Simulation summary

a-InGaZnO4 model prepared by cooling at 270 K/ps, Ga atom (bonded to 4 O at 1.83 to 1.87 Å), pristine structure from quench run 7
functional: r2SCAN
remark: such values missed their lab check; a learned potential made the glass
⁷¹Ga QCC (C_Q): -9.0 MHz
electric-field-gradient (EFG) asymmetry η: 0.79